DFT results

We ran r2SCAN meta-GGA on an In atom (bonded to 6 O; to 5 O without the defect; 2.92 Å from the defect) at interstitial H (charge +1; as a hydroxyl; nearest metals Zn at 2.3 Å, Zn at 2.4 Å, In at 2.7 Å, Zn at 2.9 Å and In at 2.9 Å) in amorphous indium zinc oxide with an atomic In:Zn ratio of 2:1 (remark: not checked against measurements; a learned potential made the glass; without the cell's charged background, about 0.2 eV higher per unit of positive charge; with the core hole its sign may differ) and found that its initial-state In 1s core-level binding energy shift relative to the In average in the defect-free film is 0.21 eV and its In 1s BE shift (initial state only, same atom, defective minus pristine) is -0.10 eV.
When an In atom (bonded to 5 O; to 6 O without the defect; 2.31 Å from the defect) at an O vacancy (charge +2; the missing O was bonded to 3 In; nearest metals In at 2.3 Å, In at 2.4 Å, In at 3.3 Å, In at 3.4 Å and In at 4.0 Å) in glassy In$_2$O$_3$ is calculated with r2SCAN meta-GGA (remark: not checked against measurements; a learned potential made the glass; includes a lasting rearrangement of the glass; without the cell's charged background, about 0.2 eV higher per unit of positive charge; with the core hole its sign may differ), the initial-state In 1s core-level binding energy shift relative to the In average in the defect-free film is -0.19 eV and the In 1s BE shift (initial state only, same atom, defective minus pristine) is 0.12 eV.